First-principles data

## Mn solute at the Σ7(21$\bar{3}$0)[0001] STGB in hcp Ru, solute concentration at the boundary of 1 atom/0.61 nm²
RPBE results
remark: the same calculation in r2SCAN missed its lab check
segregation energy at the most stable site, relative to a substitutional site in bulk Ru (negative = favorable segregation): -0.43 eV